First-principles data

| crystal | space group | system | method | remark | result | expt. |
|---|---|---|---|---|---|---|
| Mn2 N1 | P-31m, #162 | - | r2SCAN+rVV10 | - | net moment 1.66 μB per atom | - |
| Au6 In2 Pd1 | C2/m, #12 | - | DFT (LDA) | doubtful: it includes the strain energy of another functional's geometry | energy of formation -0.17 eV per atom | - |
| Cu2 K1 O4 P1 | I-42m, #121 | - | DFT-PBEsol | - | volume 11.9 Å³ per atom | - |
| Co1 Cu1 O7 P2 | C2, #5 | - | PBEsol+SOC | - | largest spin moment on one atom 2.776 μB; largest orbital moment on one atom, in size 0.229 μB | - |
| WPt3 | P4/mmm | - | DFT-r2SCAN | - | density 20.80 g/cm³; mean distance to the nearest neighbour 2.745 Å; lattice constant a 2.773 Å; lattice constant c 7.987 Å; mean distance from the Pt site to its 12 nearest neighbours 2.804 Å | - |
| SiTe | Cmc21 | started as P21 | DFT (LDA) | - | calculated band gap 0.28 eV | SiTe (amorphous): optical gap = 1.24 eV (mobility edge to mobility edge transition, pump-probe reflectivity) |
| Ag2 Al1 Ga1 Te6 Zn2 | P1, #1 | - | DFT-PBEsol | - | bulk modulus 49 GPa | - |
| ordered Nb3Mo0.25W0.75 | I4/mmm, #139 | +1% (001) biaxial strain | DFT-r2SCAN | - | strain normal to the (001) plane -1.145 % | - |